Ag1 Cd1 I6 Sc1 in No. 149
functional: r²SCAN+rVV10
magnetic moment: 0.00 μB per atom

F5 H4 Na9 in No. 59
functional: HSE06+D3
calculated band gap: 5.41 eV

Sc2Hf3Ti7N12 in P-3m1
functional: r²SCAN
chroma C*: 44
lightness L*: 82
redness a*: 5
yellowness b*: 44
least plasma energy over polarisations: 3.91 eV
share of sunlight that a flat surface absorbs: 28 %

Au4 Ba1 in No. 139
functional: r²SCAN
density: 12.54 g/cm³
energy above competing phases: 33 meV/atom
states at Fermi level: 0.18 per eV per atom

Na1 O1 Tl1 in No. 160
functional: r²SCAN+rVV10
formation energy: -1.09 eV per atom

Ga2 Mn2 S5 in No. 164
functional: r²SCAN
largest atomic moment: 4.27 μB
magnetisation: 0.00 T
lead of parallel spins over the best other order: -57 meV per magnetic atom

Al1 O2 Tl1 in No. 227
functional: r²SCAN
density: 6.84 g/cm³
cohesive energy: 5.11 eV/atom

Cu2 Li3 P2 in No. 156
functional: r²SCAN
share of sunlight that a flat surface absorbs: 58 %
plasmonic quality −ε1/ε2 at 633 nm: 0.00
reflectance at 633 nm: 26 %
transmittance of daylight through a film 10 nm thick: 71 %
contrast of the reflectance between polarisations at 633 nm: 7 points
ratio of the second-greatest to the greatest of the three principal plasma energies: 1